[r2SCAN+rVV10] CoCuLuSrO5 (space group P4mm, no. 99): enthalpy of formation = -2.3 eV/atom
[r2SCAN meta-GGA] ThIn intermetallic (space group Pnma, no. 62): enthalpy of formation = -0.4 eV/atom
[r2SCAN+U] Ba6Co5NbO17 (space group P1): enthalpy of formation = -2.3 eV/atom
[DFT (PBE)] cesium gold oxide (CsAuO) (space group I4/mmm, no. 139): enthalpy of formation = -0.8 eV/atom
[r2SCAN+rVV10] NaLiEu2F6 (space group R-3): enthalpy of formation = -3.6 eV/atom
[vdW-DF3-opt2] ErBrCl2 (space group C2, no. 5): enthalpy of formation = -2.3 eV/atom
[r2SCAN meta-GGA] silver nickel oxide (AgNi4O5) (space group C2/m, no. 12): enthalpy of formation = -0.9 eV/atom
[r2SCAN+rVV10] AgFeS2 (space group Pmc21): enthalpy of formation = -0.4 eV/atom
[r2SCAN meta-GGA] TaNi3 intermetallic (space group Pmma, no. 51): enthalpy of formation = -0.3 eV/atom
[r2SCAN+rVV10] Al2LiSbN4 (space group Pc, no. 7): enthalpy of formation = -0.9 eV/atom
[r2SCAN meta-GGA] ErMo2Ga4 (space group I4/mmm): enthalpy of formation = -0.4 eV/atom
[r2SCAN meta-GGA] copper iron selenide (CuFeSe2) (space group I-42d, no. 122): enthalpy of formation = -0.4 eV/atom
[DFT (PBE)] KPtTl intermetallic (space group P63/mmc, no. 194): enthalpy of formation = -0.1 eV/atom
[r2SCAN meta-GGA] NbLiSiO5 (space group Cc, no. 9): enthalpy of formation = -2.9 eV/atom
[r2SCAN+rVV10] CsCrCl3 (space group Pm-3m): enthalpy of formation = -1.9 eV/atom
[r2SCAN meta-GGA] barium platinum hydride (Ba2PtH2) (space group I4/mmm, no. 139): enthalpy of formation = -0.6 eV/atom